| Crystal | Case | Theory | Remark | Lowest-formation-energy charge state across the whole amorphous HfO2 band gap [e] |
|---|---|---|---|---|
| V_O + F near the interface of a-HfO2 on a-Al2O3 | 1.9 Å into the amorphous Al2O3 from interface 1 | HSE06 | one site in one model; shallow levels aren't counted | 1 |
| Hf-site Sc near the a-HfO2/a-SiO2 interface | 0.0 Å into the amorphous HfO2 from interface 2, at a site bonded to 7 O | TASK | one site in one model; shallow levels aren't counted; a charge that is stable in HSE06 wasn't tried in r2SCAN | -1 |